Calculated properties

With HSE, we obtain for rhombohedral Na3Se8TeTm3 (space group R-3m) (remark: 4f levels left out) a theoretical direct band gap of 2.20 eV, a theoretical fundamental gap including spin–orbit effects of 1.93 eV and a theoretical smallest direct gap including spin–orbit coupling (SOC) of 2.13 eV.

With r²SCAN, we obtain for Ti2BiS (space group R3m) a volume-normalized absorption cross section of a small nanosphere in water (400–700 nm) of 14 μm²/μm³ and a volume-normalized absorption cross section of a small nanosphere in water (700–1350 nm) of 4.3 μm²/μm³.

Calculations on tetragonal FeIrRh6 (space group P4/mmm) with r²SCAN yield a maximum ρλ over the transport axes of 9.33 ×10⁻¹⁶ Ω m².

Calculations on trigonal Bi2TeY3 (space group P-3m1) with r2SCAN+rVV10 yield a DOS-weighted average of E − E_F over occupied Te 5s states of -12.84 eV, a per-atom electron population of the occupied Te(5p) states of 4.6 and a DOS-weighted average of E − E_F over occupied Te 5p states of -4.55 eV.